MACE-MPA-0 (machine-learned potential) gives the (100) surface of RbSr2BiO5 (Immm) (4.2 Å film) a specific surface energy of 0.6 J/m².